| Compound | Space group | Case | Theory | Remark | Result |
|---|---|---|---|---|---|
| m-ZrO2 | - | Cl incorporated on the O sublattice adjacent to Sc incorporated on the Zr sublattice, charge +1, spin 1/2, on the O site with 3 Zr at a mean 2.09 Å, about C1 symmetry, nucleus: Zr with 6 O at 2.03 to 2.28 Å and 1 Cl at 2.54 Å, 4.92 Å from the atom with the most spin | PBEsol on HSE06 geometries | this charge is never the stable one; the isotropic part lacks core polarization | anisotropic component (A∥ − A_iso)/2 of the ⁹¹Zr hyperfine tensor -3.87 MHz |
| isolated Ta adatom at the A-type step (square microfacet) of Re(0001) | - | - | r2SCAN+rVV10 | this method missed its lab check on metal adatoms | step-foot adsorption energy, E_ads = E(slab+atom) − E(slab) − E(atom) -8.714 eV |
| CuAl2 | I4/mcm | isolated 0.75 nm thick (101) slab, atomic layers: 12, termination: Al on Cu (both surfaces), as-cut outer layer spacing: 0.34 Å, adsorbate: F (ordered, top surface), coverage: 4.3 atoms/nm² | RPBE on rescaled r2SCAN geometries | - | DOS(EF) normalised by the number of atoms in the conductor 0.494 states/(eV atom) |
| alpha-quartz SiO2 | P3221 | Al on Si's site next to Al on Si's site, in its lowest form at each charge | HSE06 hybrid DFT | the supercell may bias an open shell's anisotropy; not checked against measurements | gradient of formation energy against tensile biaxial strain, (001) plane, charge +1, p-type limit (EF at VBM) -133 meV/%; dE_f/dε for uniaxial stress ∥ [100] (ε > 0 in tension, q = +1, EF = E_VBM, min. over orientations) -85 meV/%; strain coefficient of the formation energy (tension positive) for uniaxial loading along [100] with free lateral relaxation, most positive over orientations, charge +1, Fermi level at EV -25 meV/% |
| Si2CN4 | Aea2 | Fe on C's site, with chemical potentials relative to the elements of -0.31 eV for Fe and 0 eV for C | r2SCAN with HSE06 band edges | not converged with the cell's size; the host itself is unstable; the chemical potentials are unsure; not checked against measurements | formation energy at the VBM for charge state +2 3.01 eV |
| H-capped (001) face of silicon with 2×1 periodicity | - | band of the rock of SiH2 bonded to two Si (one mode per cell) at the reacting site before the step H* + H* → H2(g) (with one atom from each of two neighbouring top atoms that aren't dimerised (SiH-H and SiH-H); each site atom also has an outer H), 2.4 nm² per periodic cell | DFT (PBEsol) | not checked against measurements; less sure, as it couples to atoms that were held; rough, from few k-points | integrated IR absorption intensity per cell, summed over both in-plane polarisations 18 km/mol |
| freestanding (011)-oriented Hf0.5Zr0.5O2 thin film 8 cation layers thick, cut from the ferroelectric orthorhombic Pca2_1 phase | - | P ∥ c, alternating Hf/Zr planes, ε_biaxial = -1.5%, clean | r2SCAN+rVV10 | not checked against measurements; it may have no barrier to the lower form; only metastable | average bond distance in metal layer 7 counting from the positively polarised surface 2.113 Å; average bond distance in metal layer 8 counting from the positively polarised surface 2.078 Å |
| amorphous mixed oxide of indium, gallium and zinc in the atomic proportions 10:1:1 | - | O atom (neighbours Ga at 1.88 Å (which has 5 O), Zn at 1.93 Å (4 O), In at 2.13 Å (5 O); 1.88 Å from the defect) at an O vacancy (charge +2; the missing O was bonded to 2 In and 1 Zn; nearest metals Zn at 2.2 Å, In at 2.3 Å, In at 2.9 Å, Ga at 3.0 Å and In at 3.6 Å), 1 eV smearing, energy calibration from the experimental ZnO peak position | r2SCAN with half a core hole | not checked against measurements; a learned potential made the glass | O K-edge XANES peak height (absolute cross section, peak 1 of 5) 1.34 Mb; O K-edge absorption cross section at the 2nd of 5 peaks 0.94 Mb; O K-edge absorption cross section at the 3rd of 5 peaks 0.68 Mb; O K-edge XAS peak cross-section (peak 4 of 5) 0.62 Mb; O K-edge XAS peak cross-section (peak 5 of 5) 0.49 Mb |
| α-PdCl2 (110) | - | reaction Pd* + 2 Cl* + NMe3(g) → Pd vacancy + PdCl2(NMe3)(g) at a top Pd atom (originally bonded to 4 Cl), 1.55 nm² slab cell | rev-vdW-DF2//r2SCAN+rVV10 | not checked against measurements | overall energy of reaction per atom etched 2.90 eV |
| asymmetric high-angle Σ27 GB in fcc Ir (35.4°) with (1 -4 1) and (-11 -4 5) terminating planes and interstitial C | - | number 1 of 148 candidate sites, most stable first, ranked by a machine-learned force field, solute areal density 1.06 nm⁻² | LAK + Landauer transport | the same calculation in r2SCAN missed its lab check on pure metals' clean boundaries | segregation-induced change in GB specific resistance 0.031 fΩ m²; specific resistance (resistance × area) 0.680 fΩ m²; ⟨R⟩ for electrons impinging from the (1 -4 1) grain 58.1 %; ⟨R⟩ for electrons impinging from the (-11 -4 5) grain 57.3 %; area-normalized Landauer conductance 0.8476 ×10¹⁵ S/m² |
| added Sb atom in a-WSi2 | - | relaxation started from the biggest holes in the network, averaged over sites | r2SCAN meta-GGA | this method missed its lab check; a learned potential made the glass; other atoms move most in some hops; some hops don't start from their lowest state; single hops understate the barrier to diffusion | lowest single-hop migration barrier 1.21 eV; E_sol at the TS of the minimum-barrier hop (vs. bulk Sb) 2.90 eV |
| 4H-SiC | P63mc | Ge on Si's site next to a vacancy of C, on the hexagonal site of Si and the quasi-cubic site of C, net spin 0 μB at charge 0 and 1 μB at charge -1, in a metastable form at charge -1 | DD-r2SCAN | such values missed their lab check | Eem for electron capture at q = 0 (vertical, if radiative) 0.20 eV; E_abs for electron photoemission to the conduction band from q = -1 (vertical) 1.33 eV; vertical emission energy for radiative capture of a hole by the defect in charge state -1 2.18 eV; optical ionization energy (vertical) for hole detrapping from charge 0 3.30 eV |
| Si0.5Ge0.5(100)-(2×1), with one Cl on each dimer atom | - | etch step Cl2(g) → 2 Cl (together on the site's own Si), with the surface's Ge-Si (the named bond) and Si-Cl parted, and Ge-Cl formed (the first reaction of Cl2 near the Si-Ge back bond of (*Ge)(*Si)SiCl2; once the site has reacted with 1 Cl2), 1.22 nm² cell | transition-state theory on rev-vdW-DF2//r2SCAN+rVV10 | r2SCAN+rVV10 missed its lab check on barriers; a higher saddle may lie on the way; another bond may react more easily; includes the strain of a crowded layer; one random arrangement of the alloy | log10 of the reaction rate per free site (s⁻¹) from the gas at 1 Torr and 25 °C -5.9; log10 of the reaction rate per free site (s⁻¹) from the gas at 1 Torr and 250 °C -2.3; log10 of the reaction rate per free site (s⁻¹) from the gas at 1 Torr and 600 °C -0.3; lg(k/s⁻¹) at 25 °C, reactant already adsorbed 0.8; lg(k/s⁻¹) at 250 °C, reactant already adsorbed 5.4 |
| baddeleyite-type HfO2 | - | Mg incorporated on the Hf sublattice adjacent to Nb incorporated on the Hf sublattice, charge 0, spin 1/2, about C1 symmetry, nucleus: O with 3 Hf at 2.03 to 2.16 Å, 2.88 Å from the atom with the most spin | HSE06 hybrid DFT | this charge is never the stable one | local p-channel spin population (PAW-sphere projection) 0.025 electrons |
| Al3Sc | Pm-3m | W on Sc's site at the antiphase boundary on (111), with a shift of 1/2[1-10], relative to its site in the bulk | RPBE on rescaled r2SCAN geometries (VASP) | not checked against measurements; the reference site may not be converged | site energy ΔE with a coordination shell of 11 Al and 1 Sc, 1.2 Å from the central plane of the planar defect -0.786 eV; relative energy of the site adjacent to 12 aluminum atoms at a distance of 3.5 Å from the middle of the fault -0.170 eV |
| pristine NiAl(110) | - | ordered monolayer of the carboxylic acid C11H5F17O2 (R-COOH → RCOO* + ½ H2, R = 1H,1H,2H,2H-perfluorodecyl) | rev-vdW-DF2 | this kind of calculation missed its lab check | most stable coverage by energy per molecule (among 2.47, 2.89 and 3.46) 2.89 molecules/nm² |